DFT results

HSE12s gives Y$_{2}$S$_{3}$ (yttrium sulfide) (Pnma, no. 62) a calculated largest gap near E$_{F}$ of 1.436 eV and a calculated gap between the highest occupied and lowest unoccupied levels of 1.436 eV. When Y2S3 (monoclinic, P21/m) is measured, the band gap is 2.58 eV.

HSEsol predicts that a 2D slab of In$_{2}$S$_{3}$ (indium sulfide) (Cmc2$_{1}$, no. 36) (1 ML) has an electron effective mass m* of 0.27 m_e.

HISS gives Au$_{2}$CuSn (R3m, no. 160) a stiffness matrix element C33 of 139.0 GPa, a stiffness matrix element C44 of 3.21 GPa and a Poisson's ratio (Hill) of 0.454.

HSE06 hybrid DFT predicts that the (100) face of Ca$_{2}$Pd$_{6}$Sb (C2/m, no. 12) (t$_{film}$ = 14.2 Å) has a N(E) within ~0.2 eV of E$_{F}$ of 0.393 states/eV per atom.

HSEsol gives the (010) face of MnNi$_{5}$ (Cmmm, no. 65) (t$_{film}$ = 5.2 Å) a calculated bandgap of 0.0 eV.

r2SCAN meta-GGA predicts that HfTiZr$_{2}$O$_{2}$ (Pm, no. 6) has an incompressibility of 178 GPa.

HISS predicts that ZrMoGe (Pnma, no. 62) has a calculated bandgap of 0.0 eV.

DFT (PBEsol) gives a neutral C interstitial in AlB2-type NbB2 (P6/mmm) (24-atom cell) a N(E) within ~0.4 eV of E$_{F}$ of 0.292 states/eV per atom.

r2SCAN+D3(BJ) predicts that the (110) face of L21 TiCu$_{2}$Al (t$_{film}$ = 4.2 Å) has a WF of 4.4 eV.

HSE06 hybrid DFT gives Zn substituting for Cu in ZrCuGaGe (P4/nmm) (1 in 8) a N(E) within ~0.4 eV of E$_{F}$ of 0.389 states/eV per atom.

HISS predicts that the (100) surface of CaAu2Zn5 (Immm) (9.5 Å film) (remark: doubtful: it includes the strain energy of another functional's geometry) has a surface energy of 0.9 J/m^2.

DFT (PBEsol) predicts that CsSrCaO$_{6}$I (R3, no. 146) (remark: doubtful: two programs disagree under PBEsol) has an electron effective mass m* of 0.66 m_e.